Simulation summary

We ran HSE06 on r2SCAN geometries on an In atom (bonded to 5 O; 2.83 Å from the defect) at an O vacancy (charge +2; the missing O was bonded to 2 In and 1 Ga; nearest metals Ga at 1.9 Å, In at 2.5 Å, In at 2.8 Å, In at 3.2 Å and In at 3.6 Å) in amorphous indium gallium oxide with an atomic In:Ga ratio of 2:1 (remark: such values missed their lab check, which had only other elements; a learned potential made the glass; includes a lasting rearrangement of the glass) and found that its C_Q(¹¹⁵In) is 205 MHz.